Computed values

compound & space group & case & method & result \\
\hline
Zr$_2$N$_2$O & I4/mmm, No. 139 & under biaxial strain of +0.8% in the (001) plane & LAK & total energy per atom referenced to zero strain 1.280 meV/atom; half-trace of the in-plane stress tensor (compression negative) 1.609 GPa \\
Al2GaInN4 & P-42m & +2% isotropic strain within the (001) plane & DFT (r2SCAN) & total energy per atom referenced to zero strain 6.597 meV/atom; half-trace of the in-plane stress tensor (compression negative) 4.515 GPa \\
Li2RbCs3P2 & Pm & -3% axial strain in the [100] direction & DFT (PBEsol) & total energy per atom referenced to zero strain 0.836 meV/atom; uniaxial stress σ (positive in tension) -0.274 GPa \\
Na2LiTlI4 & Cmmm & -0.5% biaxial strain in the (010) plane & PET-MAD-S 1.6 (machine-learned potential) & total energy per atom referenced to zero strain 0.224 meV/atom; half-trace of the in-plane stress tensor (compression negative) -0.210 GPa \\
Pt$_3$TeS$_5$ & Cm, No. 8 & -3% uniaxial deformation along [010] & BEEF-vdW & total energy per atom referenced to zero strain 7.507 meV/atom; uniaxial stress σ (positive in tension) -3.463 GPa \\
ScHfTaO$_6$ & P4$_2$nm, No. 102 & +3% uniaxial deformation along [100] & MACE-MPA-0+D3(BJ) (machine-learned potential) & total energy per atom referenced to zero strain 4.379 meV/atom; uniaxial stress σ (positive in tension) 4.005 GPa \\
InGaPAs & P3m1, No. 156 & under biaxial strain of -1.6% in the (10-10) plane & PET-OMAD-S (machine-learned potential) & total energy per atom referenced to zero strain 4.805 meV/atom; half-trace of the in-plane stress tensor (compression negative) -2.026 GPa \\
CaPtAs$_2$O$_8$ & C2/m, No. 12 & under biaxial strain of +2% in the (001) plane & optB86b-vdW & total energy per atom referenced to zero strain 3.001 meV/atom; half-trace of the in-plane stress tensor (compression negative) 2.132 GPa \\
Mg$_3$HgSe$_4$ & P-43m, No. 215 & under biaxial strain of +2.4% in the (111) plane & DFT (r2SCAN) & total energy per atom referenced to zero strain 8.325 meV/atom; half-trace of the in-plane stress tensor (compression negative) 2.045 GPa \\
Sc$_2$S$_2$Te & Immm, No. 71 & under biaxial strain of +4.5% in the (100) plane & DFT (PBEsol) & total energy per atom referenced to zero strain 34.15 meV/atom; half-trace of the in-plane stress tensor (compression negative) 4.604 GPa \\
In4As3Sb & R3m & -1.5% biaxial strain in the (0001) plane, other dimensions held & DFT (r2SCAN) & total energy per atom referenced to zero strain 5.631 meV/atom; half-trace of the in-plane stress tensor (compression negative) -2.065 GPa \\
LiZrRhSn & F-43m, No. 216 & under biaxial strain of -1.5% in the (001) plane & SevenNet-l3i5 (machine-learned potential) & total energy per atom referenced to zero strain 1.021 meV/atom; half-trace of the in-plane stress tensor (compression negative) -0.609 GPa \\
zinc-blende GaN & F-43m, No. 216 & +1.5% uniaxial deformation along [111] & DFT (PBEsol) & total energy per atom referenced to zero strain 2.557 meV/atom; uniaxial stress σ (positive in tension) 5.341 GPa \\
BaSrMo$_2$O$_8$ & Pm, No. 6 & under biaxial strain of +0.8% in the (100) plane & DFT (r2SCAN) & total energy per atom referenced to zero strain 0.335 meV/atom; half-trace of the in-plane stress tensor (compression negative) 0.413 GPa \\
VBiO5 & C2/c & +1.5% biaxial strain in the (001) plane, other dimensions held & PET-OMat-S+D3(BJ) (machine-learned potential) & total energy per atom referenced to zero strain 2.240 meV/atom; half-trace of the in-plane stress tensor (compression negative) 1.434 GPa \\
Cu2CdSnTe4 & I-42m & +0.75% uniaxial strain along [100] & r2SCAN+rVV10 & total energy per atom referenced to zero strain 0.185 meV/atom; uniaxial stress σ (positive in tension) 0.267 GPa \\
2H-AgAlO$_2$ & - & under biaxial strain of -0.75% in the (11-20) plane & r2SCAN+D3(BJ) & total energy per atom referenced to zero strain 1.777 meV/atom; half-trace of the in-plane stress tensor (compression negative) -3.537 GPa \\
YSc$_3$O$_8$ & Cm, No. 8 & under biaxial strain of +0.8% in the (010) plane & SevenNet-l3i5 (machine-learned potential) & total energy per atom referenced to zero strain 1.057 meV/atom; half-trace of the in-plane stress tensor (compression negative) 1.850 GPa \\
K$_2$HgSnSe$_4$ & I-42m, No. 121 & under biaxial strain of -3% in the (001) plane & DFT (PBEsol) & total energy per atom referenced to zero strain 8.261 meV/atom; half-trace of the in-plane stress tensor (compression negative) -1.687 GPa \\
δ-GaSe & - & -2% uniaxial deformation along [11-20] & CHGNet 0.3.0+D3(BJ) (machine-learned potential) & total energy per atom referenced to zero strain 0.963 meV/atom; uniaxial stress σ (positive in tension) -0.809 GPa \\
Ga$_2$Se$_2$Te & I4$_1$md, No. 109 & +4.5% (100) biaxial strain, out-of-plane dimension fixed & DFT (r2SCAN) & total energy per atom referenced to zero strain 21.69 meV/atom; half-trace of the in-plane stress tensor (compression negative) 2.431 GPa \\
AlP & P4$_2$/mnm, No. 136 & -3% uniaxial deformation along [001] & PET-OMAD-S (machine-learned potential) & total energy per atom referenced to zero strain 6.959 meV/atom; uniaxial stress σ (positive in tension) -3.383 GPa \\
GeSi$_3$ & Cmcm, No. 63 & -2.25% (001) biaxial strain, out-of-plane dimension fixed & Tersoff (force field) & total energy per atom referenced to zero strain 15.36 meV/atom; half-trace of the in-plane stress tensor (compression negative) -5.565 GPa \\
CuAgGeS2Te & Cm & -1.5% biaxial strain in the (010) plane & DFT (PBEsol) & total energy per atom referenced to zero strain 3.634 meV/atom; half-trace of the in-plane stress tensor (compression negative) -1.746 GPa \\